Computed values

r2SCAN+rVV10 predicts that a surface Cu atom (bonded to 2 H and O, and to B of the adsorbate; 0.5 Å below the adsorbate-free surface's top heavy atom) beside reacted B2H6 (rearranged) on clean Cu2O(111) slab (areal coverage of 0.81 per square nanometer) (remark: another termination may be more stable; the surface is metastable, as it has a lower form; includes a rearrangement of the slab; other products may be lower) has a shortest Cu-H bond distance of 1.73 Å, a maximum bond distance r_max(Cu–H) of 1.80 Å, a length of the Cu–O bond of 1.88 Å and a Cu–B(ads) bond length of 2.10 Å.